According to PBEsol, LuInSe2 (space group R3m, #160) has a formation energy from the elements of -1.2 eV per atom.
According to r2SCAN, Sc2Zr2Au (space group I4/mmm, #139) has a formation energy from the elements of -0.3 eV per atom.
According to PET-OMat-S+D3(BJ) (machine-learned potential), Li2ThSnSe4 (space group P2/m, #10) has a formation energy from the elements of -1.2 eV per atom.
At the LDA level, Cu2Ga2Se2TeS (space group C2, #5) shows a formation energy from the elements of -0.5 eV per atom.
At the r2SCAN+rVV10 level, SnIn4S7 (space group P-3m1, #164) shows a formation energy from the elements of -0.8 eV per atom.
According to r2SCAN, SrMg2AsP (space group P3m1, #156) (superlattice with a 3 + 3 repeat) has a formation energy from the elements of -1.2 eV per atom.
At the PET-OMAD-S (machine-learned potential) level, LuCd2 (space group P6/mmm, #191) shows a formation energy from the elements of -0.3 eV per atom.
According to PBEsol, Hg3ZnSe2Te2 (space group Pmm2, #25) has a formation energy from the elements of -0.2 eV per atom.
At the LDA level, GaAl4N5 (space group I4/m) (remark: doubtful: it includes the strain energy of another functional's geometry) shows a formation energy from the elements of -1.3 eV per atom.
At the HSE06 level, Pd2Ag3 (space group R-3m, #166) shows a formation energy from the elements of -0.1 eV per atom.
According to r2SCAN, WNi6In (space group P4/mmm, #123) has a formation energy from the elements of -0.1 eV per atom.
According to r2SCAN, La2Pd2GeAs (space group P-6m2) has a formation energy from the elements of -1.2 eV per atom.
At the r2SCAN+rVV10 level, TiNiIn (space group P63/mmc) shows a formation energy from the elements of -0.3 eV per atom.
According to PET-MAD-S 1.6+D3(BJ) (machine-learned potential), CuZnCl3 (space group Cmc21) has a formation energy from the elements of -1.0 eV per atom.
According to r2SCAN, Ta6CN5 (space group R32) has a formation energy from the elements of -1.2 eV per atom.
At the SevenNet-l3i5 (machine-learned potential) level, Zr4PdZn (space group Cmmm) shows a formation energy from the elements of -0.3 eV per atom.
At the PBEsol level, InGaPSb (space group R3m, #160) shows a formation energy from the elements of -0.1 eV per atom.
According to BEEF-vdW, Ca4O3 (space group P-43m, #215) has a formation energy from the elements of -2.4 eV per atom.
According to PBEsol, SrRuNiSi2 (space group I-4m2, #119) has a formation energy from the elements of -0.6 eV per atom.
According to revTPSS, CaLaPdAu (space group F-43m, #216) has a formation energy from the elements of -0.7 eV per atom.
According to PBEsol+D3(BJ), Ba2MgB2O6 (space group C2/m, #12) (remark: doubtful: it includes the strain energy of another functional's geometry) has a formation energy from the elements of -3.0 eV per atom.
At the r2SCAN+D3(BJ) level, Sr3SiO5 (space group I4/mcm) shows a formation energy from the elements of -3.3 eV per atom.
According to MACE-MPA-0 (machine-learned potential), In2Al2PSb3 (space group R3m) has a formation energy from the elements of -0.1 eV per atom.
According to WC, Pb2AlTaO6 (space group Fm-3m) has a formation energy from the elements of -2.4 eV per atom.
At the r2SCAN level, Y2SiMoO8 (space group I-4, #82) shows a formation energy from the elements of -3.2 eV per atom.
At the PBEsol level, ScRhPtIn (space group I-4m2, #119) shows a formation energy from the elements of -0.9 eV per atom.
At the vdW-DF3-opt1 level, SiGe7 (space group R3, #146) (remark: doubtful: it includes the strain energy of another functional's geometry) shows a formation energy from the elements of 0.1 eV per atom.
At the WC level, ThCr2Si2-type SrCo2Si2 (space group I4/mmm) (remark: doubtful: it includes the strain energy of another functional's geometry) shows a formation energy from the elements of -0.6 eV per atom.
At the SevenNet-0 (machine-learned potential) level, AuIn3Sb2Te2 (space group P-4m2, #115) shows a formation energy from the elements of -0.2 eV per atom.
At the PBEsol level, NaBa2AgBr6 (space group R3, #146) shows a formation energy from the elements of -1.8 eV per atom.
At the rVV10 level, Ga3BiSe4Te2 (space group Cm, #8) shows a formation energy from the elements of -0.3 eV per atom.
At the optB88-vdW level, AgAlSSe (space group I2_12_12_1, #24) shows a formation energy from the elements of -0.8 eV per atom.